Computed values

PBEsol predicts that Al substituting for Cd in Ba2Cd (I4/mmm) (1 in 9) has a substitution energy E$_{sub}$ of 0.37 eV.

LDA predicts that Mn substituting for V in NbVP (P31m) (1 in 9) (remark: doubtful: it includes the strain energy of another functional's geometry) has a substitution energy E$_{sub}$ of 0.23 eV.

PBEsol predicts that Ge$_{\mathrm{Hg}}$ in mercury telluride (F$\bar{4}$3m) (1-in-16 replacement) has a substitution energy E$_{sub}$ of 0.94 eV.

r2SCAN+D3(BJ)-ATM gives Ag$_{\mathrm{Ta}}$ in B-tantalum pentoxide (C2/c) (1-in-8 replacement) a substitution energy E$_{sub}$ of 13.79 eV.

PBEsol gives S substituting for O (next to 1 Hf, 2 La and 1 Sr) in SrLa2HfO6 (R3) (1 in 18) a substitution energy E$_{sub}$ of 3.08 eV.

vdW-DF2 gives C substituting for N (next to 2 Hf and 4 Ti) in Hf3TiN4 (P4/mmm) (1 in 16) a substitution energy E$_{sub}$ of 0.96 eV.

r2SCAN+rVV10 gives Cd substituting for Bi in Pd3Bi2MnO8 (P-1) (1 in 4) (remark: doubtful: it includes the strain energy of another functional's geometry) a substitution energy E$_{sub}$ of 0.16 eV.

PBEsol predicts that Sb$_{\mathrm{Si}}$ (site 4 of 6) in Si$_{8}$CGe$_{7}$ (Pmm2) (1-in-16 replacement) has a substitution energy E$_{sub}$ of 0.73 eV.

r2SCAN+D3(BJ)-ATM gives Ge$_{\mathrm{As}}$ in Fr$_{3}$Cu$_{3}$As$_{2}$ (R$\bar{3}$m) (1-in-8 replacement) a substitution energy E$_{sub}$ of 1.69 eV.

MACE-MPA-0 (machine-learned potential) gives Ga substituting for Cd in chalcopyrite CdSnAs2 (I-42d) (1 in 8) a substitution energy E$_{sub}$ of 0.03 eV.

r2SCAN predicts that Si substituting for As (9-fold site) in SrRh6As4 (P-6m2) (1 in 12) has a substitution energy E$_{sub}$ of -1.21 eV.

HSE06 predicts that In$_{\mathrm{Pb}}$ (9-fold site) in Sr$_{5}$Pb$_{3}$F (Fmmm) (1-in-12 replacement) has a substitution energy E$_{sub}$ of 0.45 eV.

LDA predicts that Si$_{\mathrm{As}}$ (site 1 of 5) in In$_{4}$Al$_{3}$P$_{2}$As$_{5}$ (Cm) (1-in-15 replacement) (remark: doubtful: it includes the strain energy of another functional's geometry) has a substitution energy E$_{sub}$ of 1.80 eV.

HSE06 gives Se$_{\mathrm{Zn}}$ in stannite-type Cu$_{2}$ZnSiTe$_{4}$ (1-in-4 replacement) (remark: doubtful: it includes the strain energy of another functional's geometry) a substitution energy E$_{sub}$ of 2.44 eV.

rVV10 predicts that Pb substituting for Bi (next to 3 Bi and 3 Se) in SnBiSe (P3m1) (1 in 8) has a substitution energy E$_{sub}$ of 0.24 eV.

r2SCAN gives Pt$_{\mathrm{Rh}}$ in a sheet of RhAlCl$_{6}$ (1-in-4 replacement) a substitution energy E$_{sub}$ of 1.48 eV.

AM05 predicts that Fe substituting for Co in TiIrCo4 (F-43m) (1 in 16) (remark: doubtful: it includes the strain energy of another functional's geometry) has a substitution energy E$_{sub}$ of -0.12 eV.

r2SCAN predicts that Ni$_{\mathrm{Mo}}$ in gamma-molybdenum monocarbide (P$\bar{6}$m2) (1-in-18 replacement) has a substitution energy E$_{sub}$ of 3.25 eV.

r2SCAN gives Pb substituting for Bi in BaPd4BiP2 (P4/mmm) (1 in 4) a substitution energy E$_{sub}$ of -0.12 eV.

vdW-DF3-opt1 predicts that Se$_{\mathrm{Te}}$ in Sc$_{2}$GeTe (R3m) (1-in-7 replacement) (remark: doubtful: it includes the strain energy of another functional's geometry) has a substitution energy E$_{sub}$ of -0.67 eV.

MS-B86bl gives Ge$_{\mathrm{In}}$ in InAl$_{2}$As$_{3}$ (Cc) (1-in-8 replacement) (remark: doubtful: it includes the strain energy of another functional's geometry) a substitution energy E$_{sub}$ of 1.20 eV.

LDA predicts that N$_{\mathrm{O}}$ (site 1 of 3) in Y$_{3}$O$_{4}$Cl (Cmcm) (1-in-16 replacement) (remark: doubtful: it includes the strain energy of another functional's geometry) has a substitution energy E$_{sub}$ of 5.84 eV.

r2SCAN+rVV10+SOC predicts that Al substituting for Sn in YNiSn (P31m) (1 in 9) (remark: doubtful: it includes the strain energy of another functional's geometry) has a substitution energy E$_{sub}$ of 0.40 eV.

r2SCAN-L gives Rh$_{\mathrm{Pd}}$ (4-fold site) in palladium silicide (P31m) (1-in-18 replacement) (remark: doubtful: it includes the strain energy of another functional's geometry) a substitution energy E$_{sub}$ of -0.20 eV.

PBEsol gives Zr$_{\mathrm{Pb}}$ in lead diselenide (I4/mcm) (1-in-8 replacement) (remark: doubtful) a substitution energy E$_{sub}$ of -1.81 eV.

HSE06 gives P$_{\mathrm{S}}$ in Y$_{5}$Se$_{5}$S$_{2}$ (C2/m) (1-in-6 replacement) a substitution energy E$_{sub}$ of 1.48 eV.

r2SCAN predicts that In$_{\mathrm{Ca}}$ (site 3 of 3) in Ca$_{3}$Gd$_{4}$O$_{9}$ (R3) (1-in-6 replacement) (remark: doubtful: it includes the strain energy of another functional's geometry) has a substitution energy E$_{sub}$ of 4.60 eV.

PBEsol predicts that Mn$_{\mathrm{Cr}}$ in Hf$_{2}$CrN$_{3}$ (P$\bar{3}$m1) (1-in-8 replacement) has a substitution energy E$_{sub}$ of 0.58 eV.

PET-OMat-S (machine-learned potential) gives Au$_{\mathrm{Ru}}$ in YRu$_{2}$Ga$_{2}$B (P4/mmm) (1-in-8 replacement) a substitution energy E$_{sub}$ of 1.82 eV.

r2SCAN+rVV10 gives In$_{\mathrm{Mg}}$ (site 2 of 2) in Mg$_{2}$ZrFeRh$_{4}$ (P4/mmm) (1-in-8 replacement) (remark: doubtful: it includes the strain energy of another functional's geometry) a substitution energy E$_{sub}$ of -0.33 eV.

rVV10 gives Pb$_{\mathrm{Sb}}$ in SbAs$_{3}$Te$_{6}$ (P2$_{1}$/m) (1-in-4 replacement) a substitution energy E$_{sub}$ of -0.20 eV.

PBEsol gives Hg$_{\mathrm{Al}}$ in D03-ordered triiron aluminide (1-in-8 replacement) a substitution energy E$_{sub}$ of 2.48 eV.